First-principles data

r2SCAN predicts that tetragonal Sr4Mg3In in P4/mmm has a mean Bader effective charge Q_B of Sr of 1.18 e, a mean Bader effective charge Q_B of Mg of -1.05 e and a mean Bader effective charge Q_B of In of -1.55 e.
r2SCAN gives Zr2FeCo2 in Immm a formation energy from the elements of -0.20 eV/atom.
r2SCAN gives trigonal Cs3PaU2O9 in P-3m1 a per-atom electron population of the occupied U(6d) states of 1.6, a mean energy of the filled uranium 6d states measured from the valence band edge of -4.21 eV, a per-atom electron population of the occupied U(5f) states of 2.6, a mean energy of the filled uranium 5f states measured from the valence band edge of -1.80 eV, a per-atom electron population of the occupied O(2p) states of 4.7 and a mean energy of the filled oxygen 2p states measured from the valence band edge of -3.03 eV.
r2SCAN+U predicts that ZnCoO3 in C2/c has a V_zz at the Zn nucleus of 3.13 ×10²¹ V/m², a η_Q(Zn) of 0.31, a Zn quadrupolar coupling magnitude of 9.23 MHz and a highest Zn NQR frequency of 2.72 MHz.
r2SCAN gives trigonal AcCrPuO6 in P-31c a hole effective mass in the ab plane of 7.7 mₑ and a hole mass parallel to the c-axis of 5.4 mₑ.
HSE06 gives Sr2YBiO6 in C2/m a computed E_g^dir of 3.77 eV, a computed E_g^SOC of 3.75 eV and a computed direct gap E_g,dir with spin-orbit coupling included of 3.82 eV.
r2SCAN gives tetragonal Y5Ga2Sn in I4/mcm a μ_0M_s of 0.042 T and a DOS spin polarization at E_F of 19 %.
r2SCAN predicts that rhombohedral RbRh(SeO4)2 in R-3 has an atomic volume of 15.1 Å³ per atom.
r2SCAN+rVV10 gives triclinic C26H30Cu2N4O10 in P-1 a B/G of 2.42, a v_l of 4.11 km/s, a transverse wave speed c_T of 2.12 km/s, a mean sound velocity v_m of 2.38 km/s, a characteristic Debye temperature Θ of 338 K and a κ_min of 1.1 W/m-K.
r2SCAN+U predicts that monoclinic Ca2MoF8 in C2/m has a B/G of 1.86, a v_l of 4.40 km/s, a transverse wave speed c_T of 2.46 km/s, a mean sound velocity v_m of 2.74 km/s, a characteristic Debye temperature Θ of 333 K and a κ_min of 0.87 W/m-K.
r2SCAN predicts that CaBe2Ge2-type TbIr2Si2 has a per-atom electron population of the occupied Tb(5d) states of 2.2, a mean energy of the filled terbium 5d states measured from the Fermi level of -3.03 eV, a per-atom electron population of the occupied Ir(5d) states of 8.1, a mean energy of the filled iridium 5d states measured from the Fermi level of -3.50 eV, a per-atom electron population of the occupied Si(3p) states of 2.8 and a mean energy of the filled silicon 3p states measured from the Fermi level of -4.32 eV.
r2SCAN predicts that hexagonal Y3Mg3ZnAl2 in P-62m has an elastic constant C11 of 93.4 GPa, an elastic constant C12 of 26.5 GPa, an elastic constant C13 of 54.9 GPa, an elastic constant C33 of 76.5 GPa and an elastic constant C44 of 61.7 GPa.
r2SCAN predicts that cubic TiCoIrSn in F-43m has an atomic volume of 15.2 Å³ per atom.
r2SCAN predicts that orthorhombic Sr3Ga4 in Immm has a density of states at the Fermi energy of 0.59 per eV per atom.
r2SCAN+U predicts that Cs2KCeCl6 in Fm-3m has a site-projected magnetic moment of Ce of 0.99 μB.
r2SCAN gives LiCeZrN3 in P21/m a V_zz at the Li nucleus of -0.26 ×10²¹ V/m², a η_Q(Li) of 0.21, a Li quadrupolar coupling magnitude of 0.248 MHz, a highest Li NQR frequency of 0.125 MHz, a V_zz at the Ce nucleus of 20.8 ×10²¹ V/m² and a η_Q(Ce) of 0.86.
r2SCAN+rVV10 predicts that orthorhombic C12H16F6O6 in P21212 has an electron effective mass along a of 2.0 mₑ.
r2SCAN+rVV10 shifted to the HSE06 gap gives trigonal CsLiTcI6 in P312 a long-wavelength refractive index of 2.18, an ε_∞ of 4.75, a refractive index at 589 nm of 2.91, a long-wavelength birefringence of 0.094, a birefringence at 589 nm of 0.814 and an absorption threshold for vertical transitions at α = 1 μm⁻¹ of 2.04 eV.
r2SCAN+U predicts that trigonal NaLiMnCl6 in P312 has a hole effective density of states (Nv) at 300 K of 6.1e+20 per cm³, an energy separation to the next valence band of the same spin of 0.02 eV and an energy separation between the spin-up and spin-down valence-band maxima of 0.06 eV.
r2SCAN predicts that orthorhombic Nb12PdIn3 in Pmmm has a plasma frequency of 2.60 eV, an rms band velocity at the Fermi level of 1.89 ×10⁵ m/s, a resistivity–mean free path product (ρλ) of 15.5 ×10⁻¹⁶ Ω m², a plasma frequency along the direction where it is lowest of 1.98 eV, a maximum plasma energy ħω_p of 3.05 eV and a resistivity × MFP along the best axis of 11.6 ×10⁻¹⁶ Ω m².
r2SCAN predicts that orthorhombic LaZn3 in Cmcm has an unscreened Drude plasma frequency ħω_p of 3.64 eV, a lowest bare plasma energy over all polarisations of 3.36 eV, an energy of the lowest plasmon mode of 12.45 eV, a −ε_1/ε_2 at 633 nm of 0.16, a solar energy absorption of an opaque layer of 37 % and a visible light transmittance of a 10 nm film of 17 %.
r2SCAN+U gives NaCeCdCl6 in P-31c an average atomic basin volume of sodium from Bader analysis of 10.0 Å3, an average atomic basin volume of cerium from Bader analysis of 20.2 Å3, an average atomic basin volume of cadmium from Bader analysis of 15.9 Å3 and an average atomic basin volume of chlorine from Bader analysis of 34.1 Å3.
r2SCAN+U gives MgZnCoF6 in P-31c a hole effective mass in the ab plane of 45 mₑ.
r2SCAN shifted to the HSE06 gap predicts that cubic Ba2HoOsO6 in Fm-3m has a direct absorption coefficient at 589 nm of 0.00 per μm and a theoretical maximum power conversion efficiency of a 0.5 μm thick solar cell from direct absorption of 6.2 %.